Within LC-ωPBE, Si substituting for B (site 3 of 5) in AlB5N6 (P3m1) (5% Si) is found to have a calculated gap between filled and empty levels of 6.328 eV, a net spin moment of the cell of 1 μB and a largest spin moment on one atom of 0.101 μB.
Within TPSS, Sn incorporated on the Ge sublattice (site 2 of 2) in Ge2Si5 (I-4m2) (doped with 25% tin) is found to have a calculated gap between filled and empty levels of 0.198 eV.
As substituting for Se (site 2 of 4) in HfZrSn2Se8 (P-3m1) (1 in 24) was studied in vdW-DF2 (remark: doubtful: the moment doesn't fit the electron count, so bands are partly filled on this k-mesh), where its calculated gap between filled and empty levels equals 0.000 eV.
Zn incorporated on the Ga sublattice (5-fold site) in Fr-Ga compound Fr2Ga3 (Fmmm) (1 of 18 replaced) was studied in DFT (r2SCAN), where its calculated gap between filled and empty levels equals 0.000 eV.
Within hybrid DFT (HSE06), P substituting for O (site 1 of 4) in CaGa4O7 (C2/c) (1 in 14) is found to have a calculated gap between filled and empty levels of 0.000 eV.
Si substituting for Cu in stannite Cu2CdSnS4 (I-42m) (1 in 8) was studied in hybrid DFT (HSE06), where its calculated gap between filled and empty levels equals 0.000 eV.
A neutral Pt monovacancy (site 1 of 3) in Mg-Hf-Pt compound Mg2Hf2Pt3 (R3m) (28-atom supercell) was studied in hybrid DFT (HSE06), where its calculated gap between filled and empty levels equals 0.000 eV.
Within PBE0-1/3, Pd incorporated on the Fe sublattice in lithium lanthanum iron oxide LiLa2FeO6 (R-3) (1 of 4 replaced) (remark: not the ground state) is found to have a calculated gap between filled and empty levels of 2.064 eV, a net spin moment of the cell of 10 μB and a largest spin moment on one atom of 2.857 μB.
O incorporated on the H sublattice (12-fold site) in Ba2H3Br (P-3m1) (doped with 8.33% oxygen) was studied in DD-RSH-CAM, where its calculated gap between filled and empty levels equals 0.000 eV.
Within DFT (PBEsol), the strontium palladium telluride SrPdTe (P63/mmc) is found to have a calculated gap between filled and empty levels of 0.000 eV.
Sn incorporated on the As sublattice (site 2 of 2) in ordered GaAs0.5Sb0.5 (P1) (1 of 8 replaced) was studied in DFT (PBEsol), where its calculated gap between filled and empty levels equals 0.000 eV.
S incorporated on the P sublattice in In6PAs2Sb3 (P3m1) (1 of 4 replaced) was studied in hybrid DFT (HSE06), where its calculated gap between filled and empty levels equals 0.000 eV.
Within DFT (r2SCAN), a neutral S vacancy (site 1 of 3) in Pb7S5Se2 (I4/mmm) (28-atom cell) is found to have a calculated gap between filled and empty levels of 0.000 eV.
Sn3Zn3Cu6S8Se4 (Cm) was studied in BEEF-vdW, where its calculated gap between filled and empty levels equals 0.018 eV.
Within GW (G0W0@HSE06), a neutral Cl monovacancy (site 1 of 3) in tantalum chloride TaCl4 (C2/m) (40-atom supercell) is found to have a calculated gap between filled and empty levels of 2.135 eV.
Within hybrid DFT (HSE06), Hf substituting for Sc in Sc3MoO6 (R-3) (1 in 12) (remark: doubtful: two programs disagree under PBEsol) is found to have a calculated gap between filled and empty levels of 1.596 eV and a net spin moment of the cell of 11 μB.
tetragonal InAgSe2 was studied in BLYP, where its calculated gap between filled and empty levels equals 0.079 eV.
Within HISS+SOC, a neutral Sn-on-Pb antisite (site 2 of 2) in Pb2CdSnS4 (Pmm2) (32-atom cell) is found to have a calculated gap between filled and empty levels of 0.193 eV.
Within HSE12, Sc incorporated on the Cu sublattice (site 2 of 2) in copper niobium oxide Cu3Nb2O8 (P-1) (doped with 8.33% scandium) (remark: not the ground state) is found to have a calculated gap between filled and empty levels of 2.528 eV, a net spin moment of the cell of 10 μB and a largest spin moment on one atom of 0.796 μB.
Within MS2, a neutral Se monovacancy in SnPb2Se2Te (P-3m1) (24-atom supercell) is found to have a calculated gap between filled and empty levels of 0.000 eV.
Within PBEsol+D3, Si incorporated on the Se sublattice in cinnabar-type HgSe (P3221) (doped with 16.7% silicon) is found to have a calculated gap between filled and empty levels of 0.000 eV.
ordered Mg0.25Cd0.75O (Cmmm) was studied in WC, where its calculated gap between filled and empty levels equals 0.000 eV.
Au substituting for Cu in Cu2CdGeTe4 (I-42m) (6.25% Au) was studied in DFT (r2SCAN), where its calculated gap between filled and empty levels equals 0.122 eV.
Ga incorporated on the Si sublattice (site 10 of 10) in SnSi10C (Pm) (1 of 40 replaced) was studied in hybrid DFT (HSE06), where its calculated gap between filled and empty levels equals 0.000 eV.